DFT results

formula; system; functional; result
gaseous AlH2(SMe); name: dihydrido(methanethiolato)aluminium; ωB97M-V without VV10//ωB97X-D3(BJ); permanent dipole moment (PDM) 1.38 D
gaseous MoH(CO); name: carbonylhydridomolybdenum; ωB97M-V without VV10//ωB97X-D3(BJ); permanent dipole moment (PDM) 2.89 D
gaseous Sm2B12C12H72N6, the dimer of Sm(C2H12B2N)3 (C2H12B2N has SMILES [BH3-][N+]([BH3-])(C)C); from the crystal with space group P21/c, 4 formula units per primitive cell; rev-vdW-DF2; magnitude of the molecular dipole 0.04 D
gaseous Al(SiH3)F2; -; ωB97X-D3(BJ); electric dipole magnitude 1.78 D
gaseous IrI(CO)3; name: tricarbonyliodoiridium; ωB97M-V without VV10//ωB97X-D3(BJ); permanent dipole moment (PDM) 2.40 D
free pair of neutral helium and lithium atoms; lowest electronic state found, positive when Li carries the partial positive charge; scalar-relativistic r2SCAN; "electric dipole moment μ(r = 1.2 Å) -3.28 D; electric dipole moment μ(r = 1.3 Å) -3.33 D; electric dipole moment μ(r = 1.4 Å) -3.32 D; electric dipole moment μ(r = 1.5 Å) -3.27 D; electric dipole moment μ(r = 1.6 Å) -3.18 D; electric dipole moment μ(r = 1.8 Å) -2.90 D"
gaseous MoH(CO)5; name: pentacarbonylhydridomolybdenum; ωB97M-V without VV10//ωB97X-D3(BJ); permanent dipole moment (PDM) 0.97 D
gaseous BiMe2(tBu); -; PBE0-D3(BJ); "dipole moment of the molecule, μ 0.19 D; ε_HOMO -6.23 eV; calculated frontier orbital energy gap 5.98 eV; ZPVE 504.8 kJ/mol; standard molar entropy at 298 K 452 J/(mol K); harmonic wavenumber of the most intense infrared absorption 3004 1/cm"